Computed values

[r2SCAN on HSE06 geometries] monoclinic HfO2 (space group P21/c), Ta–N complex (Ta_Hf–N_i), charge +1, spin 1/2, about C1 symmetry, nucleus: O with 3 Hf at 2.05 to 2.08 Å, 3.16 Å from the atom with the most spin (remark: this charge is never the stable one; in a test radical the isotropic part was over 25% off the all-electron value): isotropic ¹⁷O hyperfine coupling a = -12.8 MHz, axial ¹⁷O hyperfine coupling b (A∥ = a + 2b) = -7.33 MHz